compound  system  theory  remark  thermodynamic transition level ε(+1/0) relative to the valence band maximum of amorphous InGaZnO4 [eV]
nitrogen substituting for oxygen together with added hydrogen near the amorphous SiO2/amorphous InGaZnO4 interface  at a depth of 1.3 Å in amorphous SiO2 from interface 1  TASK  one site in one model; one charge is only metastable; the passivant doesn't stay bonded at the defect; the same calculation in HSE06 missed its lab check  -0.64